Simulation summary

HSE run on In2Hf2O7 in C2/m, monoclinic finished: mean electron mass = 0.46 electron masses
BEEF-vdW run on La4AgO7 in C2/m, monoclinic finished: density of states within about 0.4 eV of the Fermi level = 0.061 states/eV per atom
r²SCAN run on Cs4AsI in Imma, orthorhombic finished: energy of formation = -0.9 eV per atom
DFT-LDA run on Pt6Se in R-3m, rhombohedral finished: density of states within about 0.2 eV of the Fermi level = 0.660 states/eV per atom
r²SCAN run on IrRh2CoAl4 in R-3m, rhombohedral finished: energy of formation = -1.0 eV per atom
GGA-PBEsol run on AgInTe2 in P3m1, -0.8% biaxial strain in the (0001) plane finished: strain normal to the (0001) plane = 0.661 %
vdW-DF-cx run on Mo3InO9 in P6mm, +2.4% uniaxial strain along [0001] finished: net moment = 0.0 μB per atom
GGA-PBEsol run on CoNi2Pt3Al6 in Pm, monoclinic, keeping the CoNi2Cu3Al6 lattice finished: density of states within about 0.4 eV of the Fermi level = 0.419 states/eV per atom, spin polarisation near the Fermi level = -3.54 %, largest spin moment on one atom = 0.483 μB
PET-OMat-S (machine-learned potential) run on V6CrGe in P-3, trigonal finished: volume = 13 Å³ per atom
LC-ωPBE run on CrSO4 in C2/c, monoclinic finished: onset of strong absorption (10 per μm) = 11.13 eV, reflectance at 589 nm = 3.620 %, refractive index at 589 nm = 1.470, extinction coefficient at 589 nm = 0.000, refractive index at 193 nm = 1.515, extinction coefficient at 193 nm = 0.000
SevenNet-0+D3(BJ) (machine-learned potential) run on Ba2CaS3 in P-3m1, trigonal finished: elastic constant C44 = 34.15 GPa, Poisson's ratio (Hill average) = 0.288, longitudinal speed of sound in a polycrystal = 4.652 km/s, transverse speed of sound in a polycrystal = 2.540 km/s, elastic Debye temperature = 275.0 K
r2SCAN+D3(BJ) run on ZrTi2SnS8 in P2 finished: energy of formation = -1.3 eV per atom
HSE run on wurtzite beryllium selenide finished: calculated smallest direct gap = 5.034 eV, hole mass (harmonic mean over directions) = 0.435 m_e [experiment: BeSe (zincblende, F-43m): smallest direct gap 5.5 eV (direct gap at zone centre)]
PET-OMat-S (machine-learned potential) run on Hf3Zr3PtCu in R3, rhombohedral finished: lowest optical phonon at the zone centre (negative if imaginary) = 63.89 cm⁻¹
TASK run on Re2SSeTe2 in P3m1, trigonal finished: density of states within about 0.4 eV of the Fermi level = 0.810 states/eV per atom
MS0 run on Hf2Ir2Zn in P4/mbm (remark: doubtful: it includes the strain energy of another functional's geometry) finished: energy of formation = -0.6 eV per atom